First-principles data

Compound; Space group; System; Method; Remark; Result
SmSbTe; P4/nmm; +1% biaxial strain in the (110) plane; PBE; -; "density of states within about 0.2 eV of the Fermi level 2.493 states/eV per atom; spin polarisation near the Fermi level 78.54 %; largest spin moment on one atom 5.333 μB; energy relative to the unstrained cell 1.699 meV/atom; mean in-plane stress, positive in tension 0.956 GPa"
CuZn4As3; P-6m2; -; PBEsol; -; "lattice constant a 4.405 Å; lattice constant c 8.371 Å; density 6.490 g/cm³; mean distance to the nearest neighbour 2.587 Å"
SnGeSSe; Pmc21; +2% biaxial strain in the (001) plane, other dimensions held; rev-vdW-DF2; -; "mean distance to the nearest neighbour 2.581 Å; shortest distance from Ge to its first shell of neighbours 2.529 Å; longest distance from Ge to its first shell of neighbours 2.583 Å"
Fe2Co3Ni3; P4mm; -; PET-OMat-S (machine-learned potential); -; lowest optical phonon at the zone centre (negative if imaginary) 148.5 cm⁻¹
HfSnO4; Cmmm; -; PBE; -; static dielectric constant 17.9
Ca2RuO4; Cmce; -2% biaxial strain in the (001) plane; r2SCAN; -; "lattice constant a 12.27 Å; lattice constant b 5.182 Å; lattice constant c 5.419 Å; density 4.730 g/cm³; mean distance to the nearest neighbour 2.047 Å; shortest distance from O to its first shell of neighbours 1.932 Å"
Cs2RbFeO3; P213; -; PBE+U; -; formation energy -1.49 eV per atom
Hf2TiNbN4; Pmn21; -; optB88-vdW; doubtful: it includes the strain energy of another functional's geometry; formation energy -1.91 eV per atom